Q: What does PET-OMat-S (machine-learned potential) give for rhombohedral Na2TaNbO6 (R3, #146) (-1.5% (0001) biaxial strain)?
A: The minimum optical phonon frequency ω_min at the Γ point (imaginary modes negative) is 131.9 1/cm.

Q: What does WC give for hexagonal SnBiF (P-6m2, #187)?
A: The minimum optical phonon frequency ω_min at the Γ point (imaginary modes negative) is -77.48 1/cm.

Task: estimate the PET-MAD-S 1.6+D3(BJ) (machine-learned potential) result for CuAlTe2 (P3m1).
Answer: minimum optical phonon frequency ω_min at the Γ point (imaginary modes negative) 42.10 1/cm

Task: estimate the PET-OMat-S (machine-learned potential) result for purple gold (AuAl2) (+1.5% [001] uniaxial strain, lateral dimensions fixed).
Answer: minimum optical phonon frequency ω_min at the Γ point (imaginary modes negative) 192.6 1/cm

Q: What does SevenNet-l3i5 (machine-learned potential) give for monoclinic Ir2PtCoSi4 (Pm, #6)?
A: The minimum optical phonon frequency ω_min at the Γ point (imaginary modes negative) is 50.68 1/cm.

Q: What does MACE-MPA-0 (machine-learned potential) give for α-calcium fluoride (uniaxial strain ε = +1% along [001])?
A: The minimum optical phonon frequency ω_min at the Γ point (imaginary modes negative) is 206.0 1/cm.

Task: estimate the r2SCAN meta-GGA result for orthorhombic Sr2PdO3 (Immm, #71) (+1.5% (100) biaxial strain).
Answer: minimum optical phonon frequency ω_min at the Γ point (imaginary modes negative) -51.82 1/cm

Task: estimate the DFT (PBEsol) result for La2Pd2Bi (P4/mbm).
Answer: minimum optical phonon frequency ω_min at the Γ point (imaginary modes negative) 51.67 1/cm

Task: estimate the PET-OMat-S+D3(BJ) (machine-learned potential) result for a two-dimensional structure of ordered GaTe0.5Se0.5.
Answer: minimum optical phonon frequency ω_min at the Γ point (imaginary modes negative) 44.85 1/cm

Q: What does r2SCAN meta-GGA give for trigonal In2GaAlSb4 (P3m1, #156) (+2.4% (0001) biaxial strain)?
A: The minimum optical phonon frequency ω_min at the Γ point (imaginary modes negative) is 29.60 1/cm.

Q: What does PBE+D3(BJ) give for ZrS2 (P-3m1)?
A: The minimum optical phonon frequency ω_min at the Γ point (imaginary modes negative) is 157.6 1/cm.

Task: estimate the PET-OMAD-S (machine-learned potential) result for layered LCO (R-3m, #166) (+1.5% [0001] uniaxial strain, lateral dimensions fixed).
Answer: minimum optical phonon frequency ω_min at the Γ point (imaginary modes negative) 226.8 1/cm